{"formula": "Ca4AgCuN2", "sg": "Amm2", "case": "(010) surface, 7.0 Å film", "xc": "PBEsol", "surface energy per unit area [J m⁻²]": 1.1}
{"formula": "In2Ga5As2Sb5", "sg": "Imm2, no. 44", "case": "neutral arsenic-on-antimony antisite defect (As_Sb) (next to 4 Ga), periodic cell with 28 atoms", "xc": "r2SCANh", "computed HOMO-LUMO energy gap ΔE_HL [eV]": 0.000}
{"formula": "Ba5In2Sn", "sg": "Fmmm, no. 69", "case": "neutral indium-on-tin antisite defect (In_Sn), 32-atom cell, chemical potentials of the pure elements", "xc": "HSE06", "remark": "doubtful: it includes the strain energy of another functional's geometry", "E_form [eV]": 0.9}
{"formula": "Co2ZrSi2", "sg": "I4/mmm, no. 139", "case": "indium at the cobalt position (In_Co), doped with 10% indium", "xc": "SCAN", "density of states within about 0.4 eV of the Fermi energy [states/eV per atom]": 0.540}
{"formula": "NaYSSe", "sg": "R3m", "case": "(11-20) surface, 6.0 Å film", "xc": "LDA", "computed bandgap energy [eV]": 1.4}
{"formula": "ZnSiO3", "sg": "Pnma, no. 62", "case": "indium at the silicon position (In_Si), doped with 25% indium", "xc": "LDA", "remark": "doubtful: the moment doesn't fit the electron count, so bands are partly filled on this k-mesh", "net spin magnetization integrated over the cell [μB]": 0.735, "maximum local spin moment [μB]": 0.112}
{"formula": "Sc2Hf2Ir3", "sg": "R-3m, no. 166", "case": "silver at the iridium position (Ag_Ir) (11-fold site), 1 out of 21", "xc": "r2SCAN", "ΔE_sub [eV]": 2.8}
{"formula": "ZnVO3(001) slab", "sg": "Pnma, no. 62", "case": "film 10.1 angstroms in thickness", "xc": "AM05", "WF [eV]": 4.3}
{"formula": "Nb4SbSe8", "sg": "F-43m", "xc": "HSE06", "density of states within about 0.4 eV of the Fermi energy [states/eV per atom]": 0.595}
{"formula": "spinel Mg2GeO4", "case": "copper at the germanium position (Cu_Ge), 1 out of 8", "xc": "r2SCAN+D3(BJ)", "computed largest energy gap near the Fermi level [eV]": 3.224, "computed HOMO-LUMO energy gap ΔE_HL [eV]": 0.696, "observed": "Mg2GeO4 (spinel, Fd-3m): optical gap 5.1 eV (film, spectroscopic ellipsometry)"}
{"formula": "Ag8Zn2Ga", "case": "slab cut parallel to the (001) plane, about 12 Å thick, orientation given in the ordered crystal's axes, with magnesium in place of the outermost silver", "xc": "LDA", "density of states within about 0.2 eV of the Fermi energy [states/eV per atom]": 0.300}
{"formula": "Au4Si(001) slab", "sg": "C2221, no. 20", "case": "film 11.7 angstroms in thickness", "xc": "PBEsol", "WF [eV]": 5.0}
{"formula": "NbFeGe(010) slab", "sg": "Pnma, no. 62", "case": "film 7.6 angstroms in thickness", "xc": "PBEsol", "WF [eV]": 4.6}
{"formula": "ZrI2Cl", "sg": "Amm2, no. 38", "xc": "r2SCAN+D3(BJ)", "V/N [A^3/atom]": 36}
{"formula": "MoRu3Si2", "sg": "P4/mmm, no. 123", "xc": "r2SCAN+rVV10", "computed bandgap energy [eV]": 0.0}
{"formula": "HfZrMoZn", "sg": "P4mm", "xc": "HSE06", "density of states within about 0.2 eV of the Fermi energy [states/eV per atom]": 0.737, "mean carrier speed at the Fermi energy [10⁵ m/s]": 4.509}
{"formula": "K3ScH5F", "sg": "P1, no. 1", "xc": "HSE06", "ρ_calc [g/cm3]": 1.704, "nearest-neighbor distance averaged over all atoms [Å]": 2.198, "lattice parameter a [Å]": 6.261, "b [Å]": 6.311, "c [Å]": 6.394, "avg. NN distance (F) [Å]": 1.985}
{"formula": "HfMnIr2", "sg": "Pmmm, no. 47", "xc": "PBEsol+DMFT", "largest long-lived d-shell local moment in the paramagnetic state [μB]": 3.723, "largest instantaneous d-shell magnetic moment [μB]": 3.862}
{"formula": "BaCaCuO3", "sg": "C2/m", "xc": "PBEsol+DMFT", "largest long-lived d-shell local moment in the paramagnetic state [μB]": 0.112, "largest instantaneous d-shell magnetic moment [μB]": 0.742, "quasiparticle mass renormalization": 1.460}
{"formula": "ordered Hf0.8Zr0.2Co(110) slab", "sg": "P4/mmm, no. 123", "case": "film 8.8 angstroms in thickness", "xc": "HISS", "computed bandgap energy [eV]": 0.0}
{"formula": "Fe5Co2Pt2Ni(110) slab", "sg": "P4mm, no. 99", "case": "film 5.7 angstroms in thickness", "xc": "HSE06", "total magnetic moment per atom [μB/atom]": 2.1}
{"formula": "monoclinic WAs2", "sg": "C2/m, no. 12", "case": "Br on the As site (6-fold site), site fraction 1/24", "xc": "r2SCAN-L", "remark": "doubtful: it includes the strain energy of another functional's geometry", "ΔE_sub [eV]": 1.9}
{"formula": "TaNbSnTe6", "sg": "Cm, no. 8", "xc": "PET-OMAD-S (machine-learned potential)", "remark": "doubtful: it includes the strain energy of another functional's geometry", "E_mix (ref. Ta2SnTe6 and Nb2SnTe6, both C2/m) [meV per atom]": 0.590}
{"formula": "MgCu5", "case": "(110) film, about 10 Å thick ({311} on the underlying cubic axes), with Au for the outermost Cu", "xc": "PBEsol", "density of states within about 0.2 eV of the Fermi energy [states/eV per atom]": 0.282}